Calculated properties

tetragonal Sr<sub>2</sub>RhO<sub>4</sub> (distrontium rhodate) (space group I4/mmm); PBE; net magnetization 0.14 Bohr magnetons per atom
Sn4SSeTe2 (space group P2/m, monoclinic); PBE; formation energy from the elements -0.34 eV atom⁻¹
tetragonal ZrTiN<sub>2</sub> (space group P4/mmm); MACE-MPA-0 (machine-learned potential); bulk modulus K 254 GPa
tetragonal SrNiAu<sub>2</sub>As (space group P4/nmm); PBE; a-axis lattice constant 6.723 Å; lattice parameter c 4.648 Å